Simulation summary

Within TASK on r2SCAN geometries, the coherent twin boundary on (111) in AlAs (F-43m) (a rotation twin, under 3% tensile strain along the plane's normal, counting the work against that constant stress, repeated every 34 Å) (remark: not checked against measurements; a shift away from the gap comes only from the repetition) is found to have a calculated bandgap narrowing of -0.050 eV, a VBM shift relative to the perfect crystal of 0.009 eV and a conduction band offset relative to the perfect crystal (positive upward) of 0.059 eV.